Computed values

La<sub>2</sub>CuSe<sub>4</sub>O<sub>12</sub> [No. 14] / r²SCAN+U / bulk modulus 52 GPa
KBaBi2MnFe3O10 [Pmm2] / DFT (r2SCAN) / bulk modulus 117 GPa